Calculated properties

crystal	symmetry	case	functional	remark	result
HNMe2-adsorbed clean Co(0001) slab	-	intact molecule, surface coverage 1.19 nm^-2	r2SCAN+rVV10	this method missed its lab check	adsorption energy (negative if bound) -1.24 eV
gas-phase reaction RhCp(CO)2 → Rh(CO)2 + Cp	-	-	ωB97M(2)//PBE0-D3(BJ)	not checked against measurements; far from the other functionals	reaction enthalpy at 298 K 412.8 kJ/mol
CoSi2 (cobalt disilicide)	No. 225	randomly distributed B_Si substitutional defects, 2.9 defects per 100 lattice sites, i.e. 4% of the Si sublattice	PBEsol	-	shortest distance from B to the nearest B 3.10 Å; shortest distance from B to the nearest Co 1.97 Å; shortest distance from B to the nearest Si 2.21 Å; shortest distance from Co to the nearest Co 2.61 Å; shortest distance from Co to the nearest Si 2.20 Å; shortest distance from Si to the nearest Si 2.46 Å
bare NiSi(010), in the setting Pnma, whose b is the shortest axis	-	O atom (in C5CrO5; bonded to C, and to Si of the surface) of reacted Cr(CO)6 (split into C5CrO5 (on Ni and Si) and CO (on Ni)), coverage 0.89 per nm²	RPBE ΔSCF on r2SCAN+rVV10 geometries	not checked against measurements; the thin slab distorts; the surface is metastable, as it has a lower form; other products may be lower	core-level O 1s binding-energy shift (relative to O bonded to C in gaseous Cr(CO)6, after adding the adsorbate-free surface's work function) -1.99 eV
Mo(CO)2 adsorbed on Mo(110) precovered with 11.4 O per nm²	-	1.75 nm² cell	r2SCAN+rVV10//rev-vdW-DF2	the same calculation in rev-vdW-DF2 missed its lab check on clean surfaces; the layer has a lower arrangement that the search missed; the clean surface's cell may differ in width	change in adsorption energy from the clean surface (positive if weaker) 2.04 eV
AlH2(N(CH3)3)* decomposition to AlH2* and N(CH3)3* over Rh(111)	-	-	harmonic transition-state theory on RPBE//rev-vdW-DF2	-	log10 of the forward rate constant in s⁻¹ (200 °C) 2.9; log10 of the forward rate constant in s⁻¹ (300 °C) 4.8; log10 of the forward rate constant in s⁻¹ (400 °C) 6.1
gaseous tetrakis(dimethylamino)silane (Si(NMe2)4)	-	C atom (bonded to 3 H and N; one of 8 alike), isolated molecule	r2SCAN+rVV10	-	shortest bond length C-H 1.09 Å; longest bond length C-H 1.10 Å; bond length C-N 1.45 Å
N on O's site in amorphous Ga2O3	-	at an O site originally bonded to Ga at 1.81 Å, Ga at 1.89 Å, Ga at 1.90 Å	HISS	a learned potential made the glass; not checked against measurements, and a related check on crystals missed; one site in one model	reaction energy of filling the O vacancy (negative if favourable) (from ½N2, charge 0 when empty and -1 when filled, Fermi level at the conduction band minimum) -1.02 eV; reaction energy of filling the O vacancy (negative if favourable) (from ½N2, charge +2 when empty and -1 when filled, Fermi level at the conduction band minimum) -4.89 eV
rhombohedral antimony telluride	-	Mo_{Sb}	r2SCAN+rVV10 with HSE06 band edges	a further charge may be stable; this method missed its lab check	only stable charge 0.00 e
methyl-terminated OSG (SiCOH) with Me/Si ≈ 0.67 (Si27C18O45H54 cell)	-	reaction Si-O + HCl → Si-Cl + H-O of one molecule with one Si-O bond, one site picked for a low-lying TS, d(Si–O) = 1.63 Å, ∠Si–O–Si = 140°, attacked Si bound to 3 O + 1 C, leaving O to 2 Si	r2SCAN on r2SCAN+rVV10 geometries	not checked against measurements; the glass is a bond-switching model	energy of the molecule beside the bond before it reacts (relative to the free gas and the empty glass) -0.16 eV
amorphous phase of In-Ga-Zn-O with 2:2:1 cation stoichiometry	-	O atom (bonded to 1 In, 1 Ga and 2 Zn; 3.24 Å from the defect) at interstitial H (charge -1; as a hydroxyl; nearest metals Zn at 2.5 Å, Ga at 2.5 Å, In at 2.7 Å, Ga at 2.8 Å and Ga at 2.8 Å)	r2SCAN	such values missed their lab check; a learned potential made the glass; metals trap two of the electrons, and in HSE06 such forms are almost never as stable as charge +1	quadrupole coupling C_Q of ¹⁷O -1.95 MHz; field-gradient asymmetry η 0.88
w-aluminum nitride	-	Cd_{Al}, net magnetization 2 μB (q = +1), 1 μB (q = 0)	DD-r2SCAN	such values missed their lab check	emission width at 0 K (electron capture at charge +1) 0.46 eV